monoclinic hafnia, strontium–niobium defect pair (Sr_Hf–Nb_Hf), charge 0, spin 1/2, about C1 symmetry, nucleus: Sr with 7 O at 2.33 to 2.47 Å, part of the defect, 2.37 Å from the atom with the most spin by DD-PBE0 on HSE06 geometries (remark: this charge is never the stable one; the isotropic part lacks core polarization) -> a_iso(⁸⁷Sr) -16.6 MHz, ⁸⁷Sr anisotropic hyperfine coupling b (A∥ = a + 2b) -5.42 MHz